[r²SCAN] Ge at the Σ3 (112)[1-10] symmetric tilt grain boundary in fcc Rh, most stable site, one solute atom per 0.71 nm²: nearest Rh neighbour distance from the Ge solute = 2.55 Å, net Bader charge of the Ge solute = 0.46 e, atomic volume of the Ge solute (Voronoi) = 13.6 Å³